orthorhombic WSi5C6 in C222, orthorhombic / PET-OMat-S (machine-learned potential) (remark: without LO-TO splitting) / top optical phonon 795 cm-1
Cu2ZnSiSSe3 in Cm / WC / volume 20 Å³/atom
Ru5Pt3 in Amm2 / r2SCAN meta-GGA / energy of formation 0.1 eV/atom
orthorhombic NaAgTe in Cmme, orthorhombic / DFT-LDA / transverse speed of sound in a polycrystal 1.340 km/s / elastic Debye temperature 147.1 K
trigonal ordered In0.5Ga0.5S0.25Te0.75 in P3m1, trigonal, -3% biaxial strain parallel to (0001) / r2SCAN+D3(BJ) / strain normal to the (0001) plane 1.784 %
rhombohedral Y2RuCo3 in R-3m, rhombohedral / HSE06 hybrid DFT / lowest optical phonon at the zone centre (negative if imaginary) 126.0 cm⁻¹
TaCo2B2 in I4/mmm, -0.75% biaxial strain in the (110) plane / HSE06 hybrid DFT / density of states within about 0.2 eV of the Fermi level 0.322 states/eV per atom / energy relative to the unstrained cell 2.462 meV/atom / mean in-plane stress, positive in tension -5.728 GPa
cubic Sr2LaFeO6 in Fm-3m, cubic / EV93 (remark: not the ground state; doubtful) / hole mass (harmonic mean over directions) 1.909 m_e